Calculations on a surface Hf atom (bonded to 3 O and 4 F, and to I of the adsorbate; 2.3 Å below the adsorbate-free surface's top heavy atom) beside intact adsorbed HfI4 on fluorinated monoclinic HfO2(-111), with 18.3 F per nm² (coverage 0.76 per nm²) with r2SCAN ΔSCF on r2SCAN+rVV10 geometries (remark: its lab check passed, but had no case like this; the surface is metastable, as it has a lower form; its calibration, in a metal, may not carry over; at best metastable, as a reacted form is lower; a bond of the surface opens; less sure, as electrons probably drifted into a level that the hole pulls down; less sure for a transition metal in a compound) yield a Hf 4f7/2 binding energy (referenced to the vacuum level of the adsorbate-free surface, calibrated to one measured line) of 24.43 eV.
With rev-vdW-DF2, we obtain for an ordered monolayer of the sulfonic acid C12H26O3S (R-SO3H → RSO3* + ½ H2, R = dodecyl) on bare Ir(111) (5.24 molecules per nm², 1 per cell) (remark: this kind of calculation missed its lab check; such changes were mostly too negative) a work function shift relative to the uncoated surface of -3.49 eV.
Calculations on a Zn atom (bonded to 4 O at 1.94 to 2.08 Å) in amorphous indium-zinc oxide (2:1 In:Zn) (defect-free quenched configuration #4) with HSE06 on r2SCAN geometries (remark: such values missed their lab check; a learned potential made the glass; the sign means little, as η is near 1) yield a ⁶⁷Zn quadrupole coupling C_Q (eQV_zz/h) of 18.6 MHz.
With G0W0@ωB97X-D3(BJ)//ωB97X-D3(BJ), we obtain for gaseous NbH (name: niobium monohydride) (remark: not checked against measurements) a binding energy of occupied level 1, counted from the highest, with levels of like energy grouped of 7.1 eV, a binding energy of occupied level 2, counted from the highest, with levels of like energy grouped of 7.5 eV, a binding energy of occupied level 3, counted from the highest, with levels of like energy grouped of 8.1 eV, a binding energy of occupied level 4, counted from the highest, with levels of like energy grouped of 9.5 eV, a binding energy of occupied level 5, counted from the highest, with levels of like energy grouped of 10.0 eV and a binding energy of occupied level 6, counted from the highest, with levels of like energy grouped of 38.4 eV.
With harmonic transition-state theory on optB88-vdW//rev-vdW-DF2, we obtain for the reaction Al(CH3)2Cl2* → Al(CH3)Cl2* + CH3* on Al-terminated D023-ZrAl3(110) (remark: the same calculation in rev-vdW-DF2 missed its lab check on barriers; the saddle is mainly another motion than the bond's breaking; further bonds break past the saddle) a log10 of the rate constant of the forward reaction in s⁻¹ at 200 °C of 7.3, a log10 of the rate constant of the forward reaction in s⁻¹ at 300 °C of 8.3, a log10 of the rate constant of the forward reaction in s⁻¹ at 400 °C of 8.9 and a log10(k_rev/s⁻¹) at 300 °C, per site at unit coverages of 5.2.
Calculations on C on Si's site next to Ge on Si's site in alpha-quartz SiO2 (P3221) (net spin 1 μB at charge -1 and 0 μB at charge -2) with r²SCAN (remark: one charge is never the lowest (negative U); the same atoms are lower as another defect; such values missed their lab check) yield a spectral width of the emission at T = 0 K (h⁺ capture, initial q = -2) of 0.62 eV.
Calculations on Y_i in Si-rich a-SiN:H with 13 at.% H (in the +3 charge state, mean over the most stable site of each cell) with r²SCAN (remark: the glass is a bond-switching model) yield a total spin magnetic moment of 0.0 μ_B.
With PBE0-D3(BJ)//ωB97X-D3(BJ), we obtain for the entrance complex for the SiCl(CH₂)(CH₃)₂ + OH abstraction channel of the gas-phase O + SiCl(CH₃)₃ reaction (spin multiplicity 3) (remark: not checked against measurements) an enthalpy relative to the separated reactants at 298 K of -7.6 kJ mol⁻¹.